Simulation summary

Ba$_3$BPS$_7$ (Pnma); r²SCAN+rVV10; energy separation ΔE to the next valence band 0.00 eV
NaBiIn$_4$S$_8$ (sodium bismuth indium sulfide) (R3m); r²SCAN+rVV10; energy separation ΔE to the next valence band 0.63 eV
C$_{14}$H$_{10}$N$_4$ (P-1); r²SCAN+rVV10; energy separation ΔE to the next valence band 0.03 eV
AlFrH4 (I41/amd); r2SCAN meta-GGA; energy separation ΔE to the next valence band 0.00 eV
MgAl2S4 (I-4); r2SCAN meta-GGA; energy separation ΔE to the next valence band 0.10 eV
SrCeS$_3$ (strontium cerium sulfide) (Pnma); r2SCAN meta-GGA; energy separation ΔE to the next valence band 0.00 eV
Ag$_2$InAlTe$_4$ (silver indium aluminum telluride) (I-4); r²SCAN+rVV10; energy separation ΔE to the next valence band 0.03 eV
K3NaTe2O8 (P-3m1); r2SCAN meta-GGA; energy separation ΔE to the next valence band 0.05 eV
C$_{32}$H$_{30}$S$_2$ (P-1); r²SCAN+rVV10; energy separation ΔE to the next valence band 0.63 eV
CuPt-ordered In$_2$AsP; r²SCAN+rVV10; energy separation ΔE to the next valence band 0.00 eV
KLuP$_2$S$_6$ (P-1); r2SCAN meta-GGA; energy separation ΔE to the next valence band 0.11 eV
Rb2KZrOF5 (I4mm); r2SCAN meta-GGA; energy separation ΔE to the next valence band 0.00 eV
aragonite-type barium carbonate; r2SCAN meta-GGA; energy separation ΔE to the next valence band 0.00 eV
Sr$_3$PdGa$_{10}$O$_{20}$ (strontium palladium gallium oxide) (C2/m); r2SCAN meta-GGA; energy separation ΔE to the next valence band 0.24 eV
CuPCl (R-3m); r²SCAN+rVV10; energy separation ΔE to the next valence band 0.00 eV
C10H8F2O2 (P-1); r²SCAN+rVV10; energy separation ΔE to the next valence band 0.02 eV
BaSr$_2$CaCl$_8$ (barium strontium calcium chloride) (Pmmm); r²SCAN+rVV10; energy separation ΔE to the next valence band 0.00 eV
Sn(PO$_4$)F (Pnma); r2SCAN meta-GGA; energy separation ΔE to the next valence band 0.00 eV
Ba$_5$Sb$_2$O$_2$ (C2/m); r²SCAN+rVV10; energy separation ΔE to the next valence band 0.14 eV
KIn2AlCl6 (P-3m1); r²SCAN+rVV10; energy separation ΔE to the next valence band 0.00 eV
PbPt(SO$_4$)$_2$ (C2/m); r2SCAN meta-GGA; energy separation ΔE to the next valence band 0.23 eV
BaLaAlS$_4$ (barium lanthanum aluminum sulfide) (P2$_1$/m); r²SCAN+rVV10; energy separation ΔE to the next valence band 0.29 eV
C$_{10}$H$_{10}$F$_2$S$_2$ (P-1); r²SCAN+rVV10; energy separation ΔE to the next valence band 0.11 eV
C$_{10}$H$_{17}$N$_3$O$_6$ (P-1); r²SCAN+rVV10; energy separation ΔE to the next valence band 0.60 eV
Cs$_2$LiIrH$_6$ (cesium lithium iridium hydride) (P-3m1); r2SCAN meta-GGA; energy separation ΔE to the next valence band 0.00 eV
TaNbPt2Ga2 (Pm); r2SCAN meta-GGA; energy separation ΔE to the next valence band 0.00 eV
GaPH$_4$Cl$_4$ (I4$_1$/a); r²SCAN+rVV10; energy separation ΔE to the next valence band 0.00 eV
Ga(SeH)Se (Pna21); r2SCAN meta-GGA; energy separation ΔE to the next valence band 0.12 eV
Ce$_2$CdN$_2$Te$_2$ (P4$_2$/nmc); r2SCAN meta-GGA; energy separation ΔE to the next valence band 0.00 eV
TiO(IO$_3$)$_2$ (Cmc2$_1$); r²SCAN+rVV10; energy separation ΔE to the next valence band 0.00 eV
Cs2SrP2O6 (R-3m); r2SCAN meta-GGA; energy separation ΔE to the next valence band 0.59 eV
Na$_2$BeBr$_4$ (sodium beryllium bromide) (Pnma); r²SCAN+rVV10; energy separation ΔE to the next valence band 0.00 eV